According to r2SCAN meta-GGA, KSr2GdSn12O16 [P3] (remark: the magnetic order is undecided) has a maximum local moment m_max of 6.87 μB, a magnetization of 0.14 T and a lowest energy among non-FM spin configurations, referenced to FM of 0.0 meV per magnetic atom. At the r2SCAN+rVV10 level, rhombohedral Pd₂Ta₅Mo₂N₆ (palladium tantalum molybdenum nitride) [R3m] shows a computed Eg of 0.00 eV. According to r2SCAN+rVV10, tetragonal Sn₂GeO₆ [P4₂/mnm] has an E_f of -1.90 eV per atom. At the r2SCAN meta-GGA level, trigonal AlSi₃C₃N [P3m1] shows a volumetric mass density of 3.23 g/cm^3, an energy above the convex hull of competing phases of 34 meV atom⁻¹ and a cohesive energy per atom of 6.25 eV per atom. At the r2SCAN meta-GGA level, Co4Ni5Ga [Cmmm] shows a computed Eg of 0.00 eV. At the HSE06 hybrid DFT level, Mg2MnN2 [Ibca] shows a computed smallest direct band-gap energy Eg,dir of 2.09 eV. At the r2SCAN+rVV10 level, tetragonal Pd₉Se (palladium selenide) [P4/nmm] (remark: the magnetic order is undecided) shows a net magnetization of 0.24 Bohr magnetons per atom. At the r2SCAN+U level, monoclinic V₁₇SiO₄₅ [Cm] shows an E_f of -2.25 eV per atom. According to HSE06+D3, InGaAl4Te6 [Cm] has a net magnetization of 0.00 Bohr magnetons per atom. At the r2SCAN+rVV10 level, triclinic tungsten difluoride dioxide [P1̄] shows an E_f of -2.60 eV per atom. According to HSEsol, rhombohedral K₂Ra₂BaO₄ (potassium radium barium oxide) [R3̄m] has a cell volume per atom of 21.5 A^3/atom. According to r2SCAN meta-GGA, rhombohedral NaZn₂Ta₂F₁₅ (sodium zinc tantalum fluoride) [R3̄c] has a cell volume per atom of 14.4 A^3/atom. According to r2SCAN meta-GGA, orthorhombic Cs₄KCuO₃ (cesium potassium copper oxide) [Immm] has an E_f of -1.09 eV per atom. According to r2SCAN meta-GGA, a neutral Mg-site vacancy in orthorhombic MgBeS₂ (magnesium beryllium sulfide) [Pna2₁] has a change in net spin moment caused by a single vacancy of 2 μB. According to HSE06 hybrid DFT, trigonal ordered Hg₀.₅Cd₀.₅S [P3m1] has a computed smallest direct band-gap energy Eg,dir of 1.18 eV. According to r2SCAN meta-GGA, monoclinic zinc pyroarsenate [C2/c] has a volumetric mass density of 4.79 g/cm^3, an energy above the convex hull of competing phases of 1 meV atom⁻¹ and a cohesive energy per atom of 4.08 eV per atom. According to r2SCAN meta-GGA, cubic Mg₄Pd₁₂B (magnesium palladium boride) [Im3̄m] has a net magnetization of 0.00 Bohr magnetons per atom. At the the study of doping limits (r2SCAN, against HSE06's band edges) level, Cs3In2Sb3 [Cmcm] shows an n-type Fermi-level pinning position below the conduction band edge of -0.48 eV. According to r2SCAN meta-GGA, rhombohedral Hf₃N₄H₂ [R3̄m] has a bulk modulus K of 91 GPa. At the HSE06 hybrid DFT level, monoclinic Ru₃SeS₅ [P2₁] shows a computed Eg of 1.56 eV. At the r2SCAN+rVV10, with faces that a learned potential relaxed and DFT didn't level, chalcopyrite copper aluminum diselenide shows an E_f (5 nm NP, from slabs relaxed by MLIP, not DFT) of -0.626 eV per atom. According to r2SCAN meta-GGA, orthorhombic LaYN₂ (lanthanum yttrium nitride) [Pnma] has a net magnetization of 0.00 Bohr magnetons per atom. According to r2SCAN meta-GGA, monoclinic ordered Mg₀.₅Zn₀.₅P₂ [P2₁/c] has an E_f of -0.41 eV per atom. According to r2SCAN meta-GGA, LaPt4B [P6/mmm] has an E_f of -0.89 eV per atom.